{"formula": "Ti2Si", "sg": "I4/mcm", "case": "(100) facet, d_slab = 9.1 Å", "xc": "r2SCAN", "γ_surf [J m⁻²]": 2.86}
{"formula": "In6NPAs4", "sg": "Pm", "case": "Si-on-As substitution (site 2 of 4), substitution level 1/8", "xc": "PBEsol", "substitutional energy [eV]": 1.37}
{"formula": "TaMo15", "sg": "Pm-3m", "case": "neutral interstitial H, 32-atom host supercell, Ta-rich regime", "xc": "vdW-DF2", "remark": "doubtful: it includes the strain energy of another functional's geometry", "formation energy E_f [eV]": 1.15}
{"formula": "Hg4Zn3Cd3S6Te4", "sg": "Cm", "xc": "r2SCAN", "mixing energy relative to Hg2Cd3S3Te2 and Hg2Zn3S3Te2 in the R3m structure [meV per atom]": 1.384}
{"formula": "HfPt4S2Se8", "sg": "P-3m1", "case": "neutral Se monovacancy (site 4 of 4), 45-atom cell, chemical potentials of the pure elements", "xc": "rVV10", "formation energy E_f [eV]": 1.61}
{"formula": "Mo3MnGa2C2", "sg": "P3m1", "xc": "PET-OMat-S (machine-learned potential)", "lowest q = 0 optical phonon frequency ν_opt (minus sign if imaginary) [1/cm]": 77.27}
{"formula": "KMgSbCl6", "sg": "P312", "case": "(11-20) surface, 6.7 Å film", "xc": "SCAN+rVV10", "CBM depth below vacuum [eV]": 3.43}
{"formula": "Zr5Pb3P", "sg": "P6_3/mcm", "xc": "BEEF-vdW", "DOS within ~0.4 eV of E_F [states/eV per atom]": 0.570}